## hydroxyl-covered (0001) plane of α-phase Al2O3 with 15.3 × 10¹⁴ bridging OH groups per cm², ordered monolayer of the aminosilane C6H17NSi (O-H* + R-SiMe2(NMe2) → O-SiMe2R* + HNMe2, R = ethyl), 2.56 molecules per nm², 2 per cell
r2SCAN+rVV10 on rev-vdW-DF2 geometries results
remark: not checked against measurements
SAM formation energy per molecule vs the unfunctionalized surface and gas-phase precursor (negative if exothermic): -0.65 eV

## bare (111)-oriented copper surface, ordered monolayer of the amine C10H6F17N (R-NH2 → RNH2*, R = 1H,1H,2H,2H-perfluorodecyl), 3.04 molecules per nm², 1 per cell
BEEF-vdW on rev-vdW-DF2 geometries results
remark: not checked against measurements
SAM formation energy per molecule vs the unfunctionalized surface and gas-phase precursor (negative if exothermic): -1.23 eV
work function of the unfunctionalized surface: 4.98 eV

## clean monoclinic HfO2(001), ordered monolayer of the amine C10H6F17N (R-NH2 → RNH2*, R = 1H,1H,2H,2H-perfluorodecyl), 2.53 molecules per nm², 2 per cell
optB88-vdW on rev-vdW-DF2 geometries results
remark: not checked against measurements; includes a rearrangement of the surface
SAM formation energy per molecule vs the unfunctionalized surface and gas-phase precursor (negative if exothermic): -2.85 eV

## bare (110)-oriented molybdenum surface, ordered monolayer of the thiol C4H10S (R-SH → RS* + ½ H2, R = butyl), 3.58 molecules per nm², 1 per cell
BEEF-vdW on rev-vdW-DF2 geometries results
remark: not checked against measurements
SAM formation energy per molecule vs the unfunctionalized surface and gas-phase precursor (negative if exothermic): -2.41 eV
work function of the unfunctionalized surface: 4.79 eV

## bare W(110), ordered monolayer of the phosphonic acid C12H24F3O3P (R-PO(OH)2 → RPO3H* + ½ H2, R = 12,12,12-trifluorododecyl), 4.72 molecules per nm², 1 per cell
rev-vdW-DF2 results
remark: not checked against measurements
SAM formation energy per molecule vs the unfunctionalized surface and gas-phase precursor (negative if exothermic): -3.81 eV
ΔE_rxn per unit area (vs uncoated surface + gas, negative if exothermic): -18.0 eV/nm²
work function of the unfunctionalized surface: 5.07 eV

## clean TiO2 anatase (101), ordered monolayer of the phosphonic acid C12H27O3P (R-PO(OH)2 → RPO3H* + H*, R = dodecyl, H* on a surface anion), 5.17 molecules per nm², 2 per cell
optB88-vdW on rev-vdW-DF2 geometries results
remark: not checked against measurements; protons moved, so the layer isn't quite the equation's product
SAM formation energy per molecule vs the unfunctionalized surface and gas-phase precursor (negative if exothermic): -3.38 eV

## bare (0001)-oriented ruthenium surface, ordered monolayer of the thiol C6H6S (R-SH → RS* + ½ H2, R = phenyl), 3.17 molecules per nm², 1 per cell
BEEF-vdW on rev-vdW-DF2 geometries results
remark: not checked against measurements
SAM formation energy per molecule vs the unfunctionalized surface and gas-phase precursor (negative if exothermic): -1.67 eV
work function of the unfunctionalized surface: 5.23 eV